Q: What does HSE03 give for U₂N₂S (space group P-3m1, trigonal)?
A: The net spin moment is 0.80 μB/atom.

Q: What does r²SCAN give for TaCoAg (space group Cmcm, orthorhombic)?
A: The first-shell Ag bond distance (max.) is 3.302 Å.

Q: What does HSE12 give for Ir₂Ga₂Sn (space group P-3m1, trigonal)?
A: The lowest zone-center optical phonon frequency (negative if imaginary) is 88.95 cm-1.

Q: What does GGA-PBEsol give for FeMnNi₃ (space group Imm2, orthorhombic)?
A: The net spin moment is 1.30 μB/atom.

Task: estimate the HSE result for SnGaH₅ (space group Immm, orthorhombic).
Answer: computed band gap 0.00 eV

Task: estimate the WC result for Au2ZnSnS4 (space group P-42c).
Answer: computed band gap 0.00 eV

Q: What does revM06 give for CsUF₆ (cesium hexafluorouranate(V)) (space group R-3, rhombohedral)?
A: The computed band gap is 7.18 eV.

Q: What does MACE-MPA-0 (machine-learned potential) give for V₃Ni₄ (space group I4/mmm, tetragonal)?
A: The lowest zone-center optical phonon frequency (negative if imaginary) is 100.3 cm-1.

Q: What does SevenNet-0 (machine-learned potential) give for Sr₃ScPt₄ (space group P4/mmm, tetragonal)?
A: The atomic volume is 23.5 Å³/atom.

Q: What does GGA-PBEsol give for CdGePAs (space group P1)?
A: The energy relative to the Cc ordering is 2.911 meV per atom.

Task: estimate the N12-SX result for CsRbCdFeH₆ (space group P3m1, trigonal) (constrained to the CsRbMgFeH₆ lattice).
Answer: computed band gap 3.69 eV

Q: What does PET-OMat-S (machine-learned potential) give for Ca₂ScVO₆ (space group P4/mmm, tetragonal) (remark: without LO-TO splitting)?
A: The highest optical phonon frequency at Γ is 789 cm-1.

Q: What does r²SCAN give for hcp iron (space group P6₃/mmc, hexagonal) (uniaxial strain ∥ [1-100]: +3%, transverse dimensions constant)?
A: The D(E) averaged from about 0.2 eV below to about 0.2 eV above EF is 1.187 states/eV per atom, the avg. Fermi velocity vF is 3.611 10⁵ m/s, the elastic strain energy is 15.77 meV per atom and the σ (uniaxial, tension positive) is 16.09 GPa.

Q: What does PET-OMAD-S (machine-learned potential) give for HfSnO4 (space group Pmn21)?
A: The atomic volume is 12.3 Å³/atom.

Q: What does HISS give for Ni₃GeS₄ (space group Pmm2, orthorhombic)?
A: The atomic volume is 16.2 Å³/atom.

Task: estimate the MACE-MPA-0 (machine-learned potential) result for Ti₂Ag₅ (space group R-3m, rhombohedral).
Answer: Voigt–Reuss–Hill shear modulus 21.53 GPa, polycrystalline Young's modulus (Hill) 59.75 GPa, elastic constant C11 128.7 GPa, elastic constant C12 72.09 GPa, elastic constant C13 61.81 GPa and elastic constant C33 148.0 GPa

Task: estimate the HSE result for Cd2InTaO6 (space group R3).
Answer: me* 0.32 mₑ

Q: What does HSE give for CuCrTe₂ (space group R-3m, rhombohedral)?
A: The atomic volume is 27.8 Å³/atom.

Experimentally, unstrained ZnO (wurtzite, P63mc) has a hole mass of 0.59 m_e.
Task: estimate the GGA-PBEsol result for ZnO (zinc oxide) (+2.4% equibiaxial strain in (10-10), other strain components zero).
Answer: harmonic mean of the directional hole effective masses 0.391 mₑ, elastic strain energy 10.80 meV per atom and average in-plane stress (tensile positive) 7.031 GPa

Q: What does HSE give for PtHgF6 (space group R-3) (on the lattice of NiHgF6)?
A: The computed band gap is 3.85 eV.

Task: estimate the HSE result for RhAg7 (space group Fm-3m).
Answer: atomic volume 17.0 Å³/atom

Task: estimate the LDA result for Ga₄AlN₂P₃ (space group R3m, rhombohedral) (under 10 GPa pressure).
Answer: computed band gap 0.00 eV

Q: What does SevenNet-0 (machine-learned potential) give for Ta₂Au₉Ni (space group P4/mmm, tetragonal)?
A: The elastic constant C44 is 6.09 GPa, the Poisson's ratio (Voigt–Reuss–Hill average) is 0.472, the longitudinal sound speed in the polycrystalline material is 3.107 km/s, the aggregate shear-wave velocity VS is 0.713 km/s and the θD from the mean sound velocity is 93.55 K.

Q: What does GGA-PBEsol give for ordered Cs₀.₅Rb₀.₅LiCdTe₂ (space group C222, orthorhombic)?
A: The ΔHf is -0.87 eV/atom.

Task: estimate the SevenNet-l3i5 (machine-learned potential) result for SnHg₃STe₃ (space group P3m1, trigonal).
Answer: Voigt–Reuss–Hill shear modulus 6.54 GPa, polycrystalline Young's modulus (Hill) 18.17 GPa, elastic constant C11 43.99 GPa, elastic constant C12 31.77 GPa, elastic constant C13 21.75 GPa and elastic constant C33 26.85 GPa

Q: What does r²SCAN give for Mg₃TeSe₂ (space group Immm, orthorhombic) (+2% equibiaxial strain in (010), other strain components zero)?
A: The computed Eg^dir is 1.321 eV.

Task: estimate the MACE-MPA-0 (machine-learned potential) result for HfNbAg (space group I4mm).
Answer: bulk modulus B 121 GPa

Task: estimate the GGA-PBEsol result for Mg₄Mn₃S₆Se (space group R3m, rhombohedral).
Answer: highest spin magnetic moment among all atomic sites 4.324 Bohr magnetons

Task: estimate the HSE06+D3(BJ) result for C₃₀H₁₅IN₉ (space group P1, triclinic) (under 4 GPa pressure) (remark: doubtful: a missing or small moment may come from starting with too little spin, or none).
Answer: computed band gap 0.00 eV

Task: estimate the r²SCAN result for Mg₄CoCu₃ (space group P4/mmm, tetragonal).
Answer: D(E) averaged from about 0.2 eV below to about 0.2 eV above EF 0.332 states/eV per atom, spin polarization near the Fermi level -6.92 %, Voigt–Reuss–Hill shear modulus 45.38 GPa, polycrystalline Young's modulus (Hill) 113.3 GPa, elastic constant C11 156.7 GPa and elastic constant C12 10.40 GPa

Task: estimate the r²SCAN result for La₅LuAs₆ (space group C2/m, monoclinic).
Answer: mean bond length between the Lu site and its 6 nearest neighbours 2.970 Å

Q: What does r²SCAN give for ScRe₅ (space group C2/m, monoclinic)?
A: The D(E) averaged from about 0.2 eV below to about 0.2 eV above EF is 0.741 states/eV per atom, the Voigt–Reuss–Hill shear modulus is 128.3 GPa, the polycrystalline Young's modulus (Hill) is 335.7 GPa, the Poisson's ratio (Voigt–Reuss–Hill average) is 0.308, the longitudinal sound speed in the polycrystalline material is 5.122 km/s and the aggregate shear-wave velocity VS is 2.696 km/s.